BaAg2SiSe4 in I-42m, no. 121 / MS1 / volume per atom: 26.7 Å3/atom
Ta5Cr in P-3m1 / MS-PBEl / volume per atom: 16.7 Å3/atom
FeAl2 in Fddd / LDA / volume per atom: 12.2 Å3/atom
Ag3Cd in Pm-3m, no. 221 / OFR2 / volume per atom: 17.5 Å3/atom